According to binary-encounter-Bethe (BEB) theory on G0W0 levels//ωB97X-D3(BJ), gaseous GeMe3(OSiMe3) (name: trimethyl(trimethylsiloxy)germane) (remark: this method missed its lab check) has a peak electron-impact TICS of 27.9 Å².
According to binary-encounter-Bethe (BEB) theory on G0W0 levels//ωB97X-D3(BJ), gaseous CF3C≡CF (name: tetrafluoropropyne) (remark: this method missed its lab check) has a peak electron-impact TICS of 9.27 Å².
At the binary-encounter-Bethe (BEB) theory on G0W0 levels//ωB97X-D3(BJ) level, gaseous SiHClBr (name: bromochlorosilyl radical) (remark: this method missed its lab check) shows a peak electron-impact TICS of 11.3 Å².
At the binary-encounter-Bethe (BEB) theory on Hartree-Fock orbitals with an ωB97M-V threshold level, gaseous Si(CF3)Cl3 (name: trichloro(trifluoromethyl)silane) (remark: this method missed its lab check) shows a peak electron-impact TICS of 14.4 Å².
At the binary-encounter-Bethe (BEB) theory on Hartree-Fock orbitals with an ωB97M-V threshold level, gaseous Si(NH2)(NMe2) (name: amido(dimethylamido)silicon) (remark: this method missed its lab check) shows a peak electron-impact TICS of 13.5 Å².
At the binary-encounter-Bethe (BEB) theory on G0W0 levels//ωB97X-D3(BJ) level, gaseous Ag(NH3) (name: amminesilver) (remark: not checked against measurements) shows a peak electron-impact TICS of 10.4 Å² and an electron energy at the ionization cross section maximum of 72 eV.
According to binary-encounter-Bethe (BEB) theory on Hartree-Fock orbitals with an ωB97M-V threshold, gaseous BCl3(PMe3) (name: trichloro(trimethylphosphine)boron) (remark: this method missed its lab check) has a peak electron-impact TICS of 22.6 Å².
At the binary-encounter-Bethe (BEB) theory on Hartree-Fock orbitals with an ωB97M-V threshold level, gaseous InH2(OSiMe3) (name: dihydrido(trimethylsiloxo)indium) (remark: this method missed its lab check) shows a peak electron-impact TICS of 18.1 Å².
According to binary-encounter-Bethe (BEB) theory on G0W0 levels//ωB97X-D3(BJ), gaseous NiCl2(OMe2) (name: dichloro(dimethyl ether)nickel) (remark: not checked against measurements) has a peak electron-impact TICS of 17.0 Å² and an electron energy at the ionization cross section maximum of 84 eV.
According to binary-encounter-Bethe (BEB) theory on G0W0 levels//ωB97X-D3(BJ), gaseous Hf(NH2)2 (name: diamidohafnium) (remark: not checked against measurements; the spin-orbit correction may lower a closed shell slightly too much) has a peak electron-impact TICS of 12.1 Å² and an electron energy at the ionization cross section maximum of 61 eV.
According to binary-encounter-Bethe (BEB) theory on Hartree-Fock orbitals with an ωB97M-V threshold, gaseous NCl (name: nitrogen monochloride) (remark: this method missed its lab check) has a peak electron-impact TICS of 4.55 Å².
According to binary-encounter-Bethe (BEB) theory on G0W0 levels//ωB97X-D3(BJ), gaseous AlCl(NMe2) (name: chloro(dimethylamido)aluminium) (remark: this method missed its lab check) has a peak electron-impact TICS of 15.2 Å².
According to binary-encounter-Bethe (BEB) theory on Hartree-Fock orbitals with an ωB97M-V threshold, gaseous SiBr3 (name: tribromosilyl radical) (remark: this method missed its lab check) has a peak electron-impact TICS of 14.4 Å².
At the binary-encounter-Bethe (BEB) theory on G0W0 levels//ωB97X-D3(BJ) level, gaseous Pt(PF3)4 (name: tetrakis(trifluorophosphine)platinum) (remark: not checked against measurements) shows a peak electron-impact TICS of 29.2 Å² and an electron energy at the ionization cross section maximum of 104 eV.
At the binary-encounter-Bethe (BEB) theory on G0W0 levels//ωB97X-D3(BJ) level, gaseous SeHBr (name: bromohydridoselenium) (remark: this method missed its lab check) shows a peak electron-impact TICS of 9.23 Å².
At the binary-encounter-Bethe (BEB) theory on G0W0 levels//ωB97X-D3(BJ) level, gaseous VF3 (name: vanadium trifluoride) (remark: not checked against measurements) shows a peak electron-impact TICS of 7.00 Å² and an electron energy at the ionization cross section maximum of 115 eV.
At the binary-encounter-Bethe (BEB) theory on G0W0 levels//ωB97X-D3(BJ) level, gaseous Ti(vinyl)Cl3 (name: trichloro(vinyl)titanium) (remark: not checked against measurements) shows a peak electron-impact TICS of 18.7 Å² and an electron energy at the ionization cross section maximum of 71 eV.
According to binary-encounter-Bethe (BEB) theory on G0W0 levels//ωB97X-D3(BJ), gaseous Ta(O)Me3 (name: trimethyloxotantalum) (remark: not checked against measurements) has a peak electron-impact TICS of 16.4 Å² and an electron energy at the ionization cross section maximum of 74 eV.
According to binary-encounter-Bethe (BEB) theory on Hartree-Fock orbitals with an ωB97M-V threshold, gaseous SnEt (name: ethyltin) (remark: this method missed its lab check) has a peak electron-impact TICS of 10.8 Å².
According to binary-encounter-Bethe (BEB) theory on G0W0 levels//ωB97X-D3(BJ), gaseous Si(vinyl)Cl (name: chloro(vinyl)silicon) (remark: this method missed its lab check) has a peak electron-impact TICS of 12.3 Å².
At the binary-encounter-Bethe (BEB) theory on G0W0 levels//ωB97X-D3(BJ) level, gaseous [AlMe2(OiPr)]2 (name: isopropoxodimethylaluminium dimer) (remark: this method missed its lab check) shows a peak electron-impact TICS of 39.6 Å².
According to binary-encounter-Bethe (BEB) theory on Hartree-Fock orbitals with an ωB97M-V threshold, gaseous Si(NMe2)(OMe) (name: (dimethylamido)(methoxo)silicon) (remark: this method missed its lab check) has a peak electron-impact TICS of 15.0 Å².
At the binary-encounter-Bethe (BEB) theory on G0W0 levels//ωB97X-D3(BJ) level, gaseous Ni(CO)2(py) (name: dicarbonyl(pyridine)nickel) (remark: not checked against measurements) shows a peak electron-impact TICS of 24.2 Å² and an electron energy at the ionization cross section maximum of 88 eV.
According to binary-encounter-Bethe (BEB) theory on G0W0 levels//ωB97X-D3(BJ), gaseous Ti(SiH3)4 (name: tetrakis(silyl)titanium) (remark: not checked against measurements) has a peak electron-impact TICS of 23.9 Å² and an electron energy at the ionization cross section maximum of 58 eV.
According to binary-encounter-Bethe (BEB) theory on G0W0 levels//ωB97X-D3(BJ), gaseous In(OiPr)2 (name: diisopropoxoindium) (remark: this method missed its lab check) has a peak electron-impact TICS of 25.9 Å².
At the binary-encounter-Bethe (BEB) theory on G0W0 levels//ωB97X-D3(BJ) level, gaseous NiF (name: nickel monofluoride) (remark: not checked against measurements) shows a peak electron-impact TICS of 6.11 Å² and an electron energy at the ionization cross section maximum of 118 eV.
At the binary-encounter-Bethe (BEB) theory on G0W0 levels//ωB97X-D3(BJ) level, gaseous RhCp(SMe2) (name: (cyclopentadienyl)(dimethyl sulfide)rhodium) (remark: not checked against measurements; a ground state's spin is unsure) shows a peak electron-impact TICS of 32.2 Å² and an electron energy at the ionization cross section maximum of 68 eV.
At the binary-encounter-Bethe (BEB) theory on G0W0 levels//ωB97X-D3(BJ) level, gaseous RuI(CO) (name: carbonyliodoruthenium) (remark: not checked against measurements; a ground state's spin is unsure) shows a peak electron-impact TICS of 14.5 Å² and an electron energy at the ionization cross section maximum of 66 eV.
At the binary-encounter-Bethe (BEB) theory on G0W0 levels//ωB97X-D3(BJ) level, gaseous AlMe(SH) (name: methyl(sulfanyl)aluminium) (remark: this method missed its lab check) shows a peak electron-impact TICS of 11.3 Å².
According to binary-encounter-Bethe (BEB) theory on Hartree-Fock orbitals with an ωB97M-V threshold, gaseous SnCl3(OCH2CF3) (name: trichloro(2,2,2-trifluoroethoxo)tin) (remark: this method missed its lab check) has a peak electron-impact TICS of 18.6 Å².